{"formula": "Al6CoCu2Rh(11-20)", "sg": "P3m1, No. 156", "case": "4.1 Å slab", "xc": "vdW-DF", "electron work function [eV]": 4.30}
{"formula": "CoFe2", "sg": "I4/mmm, No. 139", "xc": "HSE06 hybrid DFT", "DOS near EF (about ±0.2 eV) [states/eV per atom]": 0.249, "spin polarisation in the vicinity of the Fermi level [%]": -15.61, "highest spin moment of any atom [μB]": 3.135}